| Compound | Case | Functional | Remark | Result |
|---|---|---|---|---|
| CH3CHOH adsorbed on Ru(0001) precovered with 9.8 O per nm² | 1.02 nm² cell | r2SCAN+rVV10//rev-vdW-DF2 | the same calculation in rev-vdW-DF2 missed its lab check on clean surfaces | ΔE_form with CH4, H2O and H2 gases as the energy reference 1.47 eV; weakening of adsorption relative to the clean surface (positive if weaker) 0.23 eV |
| amorphous indium gallium zinc oxide with an atomic ratio of In:Ga:Zn = 1:1:2 | O atom (bonded to 3 In and 1 Zn; 3.14 Å from the defect) at interstitial H (charge -1; as H on metal; nearest metals Ga at 1.7 Å, Zn at 2.2 Å, In at 2.2 Å, Zn at 2.8 Å and In at 3.1 Å) | r²SCAN | such values missed their lab check; a learned potential made the glass; usually not the lowest form at this charge | C_Q(¹⁷O) 0.85 MHz; electric field gradient asymmetry parameter 0.32 |
| HI(ads) on CH2CHCH2-precovered Mo(110) with a CH2CHCH2 areal density of 2.7 × 10^14 cm⁻² | A = 1.12 nm² | r2SCAN+rVV10//rev-vdW-DF2 | the same calculation in rev-vdW-DF2 missed its lab check on clean surfaces; an adsorbed state may be short-lived | weakening of adsorption relative to the clean surface (positive if weaker) 0.13 eV |
| amorphous SiO2 with 4.1 OH per nm² | reaction O-H* + O-Zr(OH)3* → (O)2Zr(OH)2* + H2O (condensation; following O-H* + ZrCl4 → O-ZrCl3* + HCl and then O-ZrCl3* + H2O → O-ZrCl2(OH)* + HCl and then O-ZrCl2(OH)* + H2O → O-ZrCl(OH)2* + HCl and then O-ZrCl(OH)2* + H2O → O-Zr(OH)3* + HCl; the grafted Zr is bonded to one O and one OH of the surface), 1.45 nm² cell | transition-state theory on RPBE//r2SCAN+rVV10 | not checked against measurements; may be largely strain; one patch of a glass that a learned potential made | decimal log of the per-second rate constant for surmounting the reaction barrier at 100 °C 3.6; decimal log of the per-second rate constant for surmounting the reaction barrier at 200 °C 5.5; decimal log of the per-second rate constant for surmounting the reaction barrier at 300 °C 6.7; decimal log of the per-second rate constant for surmounting the reaction barrier at 400 °C 7.6 |